Within r²SCAN+rVV10, CdF₂₃Mg₈Na₇O (No. 1) is found to have a V/N of 11.0 Å^3/atom.
Ca6Au2Si9 (Fmm2) was studied in DFT (r2SCAN), where its shear modulus equals 45 GPa and its Young's modulus of elasticity equals 110 GPa.
Within r²SCAN, against HSE06's band edges, the Sb_Te defect in SeTe₄Zn₅ (No. 4) is found to have a deepest defect energy level (above the VBM or below the CBM, whichever is closer) of 0.52 eV, an acceptor ionization energy of 0.52 eV, a classical capture barrier height in the configuration coordinate diagram of 2.68 eV and an acceptor-related photoluminescence band maximum ħω_max of 1.51 eV.
BaMoNaO₆Sc (No. 216) was studied in DFT (r2SCAN), where its magnetization M equals 0.00 μB per atom.